Formula & Method & Remark & Result \\
\hline
rhombohedral Ba$_{2}$NF (10-14) deposited on cubic barium oxide (100) & r2SCAN+rVV10 & - & work of separation W$_{sep}$ 0.908 J/m2; shortest interfacial contact distance 2.73 Å; interfacial dipole 0.269 eV \\
P6/mmm LaCu2(10-11) on Im-3m Ta(110) & r2SCAN+rVV10 & - & work of separation W$_{sep}$ 3.09 J/m2; shortest interfacial contact distance 2.57 Å; contact potential difference V$_{CPD}$ -1.75 eV \\
cubic Pd$_{3}$Sn (100) deposited on cubic potassium zinc fluoride (100) & r2SCAN+rVV10 & - & shortest interfacial contact distance 2.40 Å; interfacial dipole -0.493 eV \\
cubic platinum (111) deposited on hexagonal Pd$_{2}$Ge (11-21) & r2SCAN+rVV10 & - & work of separation W$_{sep}$ 3.53 J/m2; shortest interfacial contact distance 2.42 Å; contact potential difference V$_{CPD}$ 0.869 eV \\
P-4m2 AlGaAs2(112) [zincblende (110)] on I-42d CuGaSe2(110), fit 2 & r2SCAN+rVV10 with HSE06 band edges & - & VBO (AlGaAs$_{2}$ − CuGaSe$_{2}$) 0.134 eV; CBO (AlGaAs$_{2}$ − CuGaSe$_{2}$) 0.521 eV \\
P63/mmc V2AlC(0001) on P21/c LaTaO4(001) & r2SCAN+rVV10 & - & shortest interfacial contact distance 1.95 Å; interfacial dipole 1.86 eV \\
Ca(111) on NbC(001) (rock salt structure) & r2SCAN+rVV10 & - & work of separation W$_{sep}$ 1.89 J/m2; W$_{ad}$ (capped at 2γ_metal) 1.12 J/m2; wetting angle 0 degrees; separation between the metal and substrate slabs 2.38 Å \\
tetragonal digallium pentatelluride (100)/cubic gallium arsenide (111)B & r2SCAN+rVV10 with HSE06 band edges & - & VBO (Ga$_{2}$Te$_{5}$ − GaAs) 0.103 eV; CBO (Ga$_{2}$Te$_{5}$ − GaAs) 0.292 eV \\
1L indium monoselenide on a titanium (0001) electrode & r2SCAN+rVV10 & the sheet didn't stay whole & ideal work of separation (unrelaxed) 5.05 J/m2; sheet-to-surface distance 1.90 Å; contact work function 4.60 eV; vacuum level with the sheet relative to that without it 0.554 eV \\
junction between β-AlIn$_{x}$Ga$_{1-x}$O$_{3}$ (x = 0.25) and β-(Al$_{x}$Ga$_{1-x}$)$_{2}$O$_{3}$ (x = 0.25) (substrate: β-Al$_{0.75}$Ga$_{1.25}$O$_{3}$(−201)) & a dielectric-dependent hybrid + SOC & - & CBO (β-Al$_{0.5}$Ga$_{1.5}$O$_{3}$ − β-AlIn$_{0.25}$Ga$_{0.75}$O$_{3}$) -0.259 eV; theoretical E$_{g}$(β-AlIn$_{0.25}$Ga$_{0.75}$O$_{3}$) 5.83 eV; theoretical E$_{g}$(β-Al$_{0.5}$Ga$_{1.5}$O$_{3}$) 5.61 eV \\
orthorhombic platinum silicide (100) deposited on cubic barium zirconate (100) & r2SCAN+rVV10 & this method failed a lab check: work of separation & work of separation W$_{sep}$ 1.99 J/m2 \\
Zn0.5625Mg0.4375S0.6875Se0.3125/Al0.3125Ga0.6875P0.6875Sb0.3125 on Ge(110) & HSE06 + SOC & - & VBO (Zn$_{0.5625}$Mg$_{0.4375}$S$_{0.6875}$Se$_{0.3125}$ − Al$_{0.3125}$Ga$_{0.6875}$P$_{0.6875}$Sb$_{0.3125}$) -1.83 eV; theoretical E$_{g}$(Zn$_{0.5625}$Mg$_{0.4375}$S$_{0.6875}$Se$_{0.3125}$) 3.18 eV; theoretical E$_{g}$(Al$_{0.3125}$Ga$_{0.6875}$P$_{0.6875}$Sb$_{0.3125}$) 1.50 eV \\
cubic gadolinium antimonide (100) deposited on trigonal hafnium disulfide (0001) & r2SCAN+rVV10 & - & shortest interfacial contact distance 3.01 Å; interfacial dipole -1.09 eV \\
orthorhombic ruthenium diboride (110) deposited on orthorhombic indium monosulfide (100) & r2SCAN+rVV10 & this method failed a lab check: work of separation & work of separation W$_{sep}$ 1.05 J/m2 \\
Imma BaAg2(011) on P63/mmc Al5C3N(0001) & r2SCAN+rVV10 & - & shortest interfacial contact distance 2.77 Å; interfacial dipole -0.452 eV \\
cubic thallium hexachloroplatinate (110) deposited on cubic barium stannate (110) & r2SCAN+rVV10 & - & work of separation W$_{sep}$ 0.375 J/m2; shortest interfacial contact distance 2.47 Å; interfacial dipole 0.290 eV \\